First-principles data

With r2SCAN, we obtain for orthorhombic La12MgSi5 (space group #71) a field gradient Vzz (Mg) of 0.64 ×10²¹ V/m², a field gradient's asymmetry (Mg) of 0.07, a quadrupole coupling size (Mg) of 3.07 MHz and a highest NQR line (Mg) of 0.921 MHz. Calculations on BaIn (space group I4/mmm) with r2SCAN yield an absorption of a small sphere in water (400 to 700 nm) of 23 μm²/μm³ and an absorption of a small sphere in water (700 to 1350 nm) of 6.5 μm²/μm³. With r2SCAN, we obtain for hexagonal Ba3Ir2O9Y an elastic constant (C11) of 198 GPa, an elastic constant (C12) of 94.8 GPa, an elastic constant (C13) of 93.2 GPa, an elastic constant (C33) of 248 GPa and an elastic constant (C44) of 34.7 GPa. Calculations on monoclinic C6H6BrNO2 (space group #14) with r²SCAN+rVV10 yield an energy above hull of 195 meV/atom, a cohesive energy of 4.87 eV/atom and a density of 2.00 g/cm³. With r2SCAN, we obtain for monoclinic HN6P3Sr (space group #14) a volume of 12 Å³ per atom. With HSE06, we obtain for monoclinic KNpRhSe3 (space group #11) a calculated band gap of 0.0 eV. Calculations on tetragonal Ni4Pd3W (space group #139) with r2SCAN yield a states at the Fermi level of 0.67 per eV per atom. With r²SCAN+rVV10, we obtain for monoclinic LiPo2Sb (space group #15) a volume of 31 Å³ per atom. With r2SCAN, we obtain for rhombohedral AmB2O6Sc (space group #148) a site moments (Am) of 5.51 μB. Calculations on tetragonal CdGdSn2 (space group #123) with r2SCAN yield a reflectance (450 nm) of 60 %, a reflectance (550 nm) of 63 %, a reflectance (633 nm) of 65 % and a reflectance (650 nm) of 66 %. Calculations on Fe3PtAs8 (space group P2/m) with r2SCAN yield a states at Fermi level with spin-orbit coupling of 0.19 per eV per atom. With r2SCAN, we obtain for monoclinic CaO7Ti2Zr (space group #5) a shear modulus of 37.3 GPa, a Young's modulus of 102 GPa, a Poisson ratio of 0.36, a density of 3.64 g/cm³, a hydrostatic bulk modulus of 117 GPa and a universal anisotropy index of 1.1. Calculations on rhombohedral C3NSe4Y8 (space group #166) with r2SCAN yield an interband ε2 (0.5 eV) of 0.29, an interband ε2 (0.75 eV) of 0.09, an interband ε2 (1 eV) of 0.04, an interband ε2 (1.25 eV) of 0.13, an interband ε2 (1.5 eV) of 1.3 and an interband ε2 (2 eV) of 5.9. With r2SCAN, we obtain for monoclinic In5MoTi6 (space group #12) an electrons per atom (filled shells, Ti 3d) of 2.9, a band centre from the Fermi level (filled shells, Ti 3d) of -1.45 eV, an electrons per atom (filled shells, Mo 4d) of 5.4, a band centre from the Fermi level (filled shells, Mo 4d) of -1.74 eV, an electrons per atom (filled shells, In 5s) of 1.1 and a band centre from the Fermi level (filled shells, In 5s) of -6.31 eV. Calculations on monoclinic P5Y6 (space group #12) with r2SCAN yield a mean Bader basin volume (Y) of 17.8 Å³ and a mean Bader basin volume (P) of 31.4 Å³. With r2SCAN, we obtain for tetragonal AgPd9Pt2 (space group #123) a states at the Fermi level of 1.37 per eV per atom.